PBEsol predicts that interstitial Al in diamond cubic Si (space group Fd-3m) (charge +2, 1 unpaired electron) has a distance between Al and its 4 nearest Si neighbours of 2.48 Å, a longitudinal force constant Φ_L(Al–Si) for the 4 Si atoms nearest to Al of 4.9 eV/Å², an interatomic distance r between Al and its 5th–10th closest Si atoms of 2.75 Å and a k_stretch(Al–Si) for the 5th–10th nearest Si of 1.8 eV/Å².